First-principles data

Ga2Ir2Y (I4/mmm) / r2SCAN meta-GGA / volume 17.7 A^3/atom